[SevenNet-0 (machine-learned potential)] beta-MnAu: maximum zone-centre phonon frequency ω_max of the modelled cell = 150.9 cm⁻¹
[EAM (force field)] MoCoAl10 [R-3] (remark: doubtful: it relaxed to a cell whose proportions differ from the given one's by over 8%): bulk modulus K = 77 GPa